crystal; space group; system; functional; remark; surface energy [J/m²]
(111)-oriented Cl2 Mn1 S2 Sn2 surface; C2/m, No. 12; -; r²SCAN+rVV10; -; 0.33
(001)-oriented As1 Hf4 Ir2 Pd2 Sb1 Sn2 surface; C2, No. 5; -; DFT-r2SCAN; -; 1.85
(11-23)-oriented Cu1 Ge6 Te7 surface; R3, No. 146; -; r²SCAN+rVV10; -; 0.41
copper aluminum hafnium nitride (CuAlHf2N4); P3m1, No. 156; (10-11)-oriented surface; DFT-r2SCAN; may be polar; 1.95
manganese arsenide (MnAs2); Pa-3, No. 205; (302)-oriented surface; DFT-r2SCAN; perhaps lowered by a distortion; 0.90
lithium thallium indium fluoride (LiTl2In3F12); R-3m, No. 166; (0001)-oriented surface, a different cut; DFT-r2SCAN; may be polar; 1.17
Ir-Be-Ga-Al compound Ir6BeGa4Al; P4mm, No. 99; (100)-oriented surface; DFT (LDA); -; 1.93
magnesium telluride (MgTe); P4_2/mnm, No. 136; (100)-oriented surface; DFT-r2SCAN; -; 0.27
barium niobium oxide (Ba7Nb2O12); P2/c, No. 13; (010)-oriented surface; DFT-r2SCAN; -; 0.63
InAlBi2; I-42d; (211) surface; r²SCAN+rVV10; -; 0.55
La3AlC; Pm-3m; (110) surface; r²SCAN+rVV10; -; 0.92
silver chromium fluoride (AgCr2F7); Imma, No. 74; (010)-oriented surface; DFT-r2SCAN; -; 0.83
(100)-oriented Cd2 Hg1 Se1 Te2 surface; Cmc2_1, No. 36; -; r²SCAN+rVV10; -; 0.31
Mn-Ag-In compound MnAg3In2; Pm, No. 6; (10-2)-oriented surface; DFT-PBEsol; -; 0.93
Hf-Al compound HfAl2; I4_1/amd, No. 141; (114)-oriented surface; DFT-r2SCAN; -; 1.83
half-Heusler MgNiSb; F-43m; (331) surface, no spin; r²SCAN+rVV10; -; 1.32